Calculated properties

TaIr5 (Cmmm)
functional: DFT-HSE06
near-Fermi-level density of states (DOS, window half-width ≈ 0.2 eV): 0.401 states/eV per atom

YZnGa2 (P4/mmm), neutral Y vacancy, 32-atom cell
functional: DFT-PBEsol
near-Fermi-level density of states (DOS, window half-width ≈ 0.4 eV): 0.383 states/eV per atom

AgSnMnTe3(001) (P21/m), 9.3 Å thick layer
functional: DFT-PBEsol
net magnetization: 0.67 μB/atom

ordered BaSe0.5Te0.5(110) (P4/mmm), 16.9 Å thick layer
functional: DFT-HSE06
calculated minimum direct band gap: 2.519 eV

In3Al3SeSTe4 (Cm)
functional: HSE06+D3
ρ: 4.513 g/cc
mean nearest-neighbor separation: 2.601 Å
unit cell dimension a: 19.02 Å
cell length b: 4.015 Å
lattice constant c: 10.54 Å
interaxial angle β in the conventional cell: 106.8 degrees

MgAg2InF7 weberite, Cd incorporated on the In sublattice, sublattice concentration 1/4
functional: SOGGA11
remark: doubtful: it includes the strain energy of another functional's geometry
substitutional energy: 2.58 eV

Zr2CoGe(010) (P21/m), 11.2 Å thick layer
functional: DFT-HSE06
near-Fermi-level density of states (DOS, window half-width ≈ 0.2 eV): 0.575 states/eV per atom

CuZn2AlSe4 (Pm)
functional: PET-OMat-S+D3(BJ) (machine-learned potential)
V/N: 22.1 Å³ per atom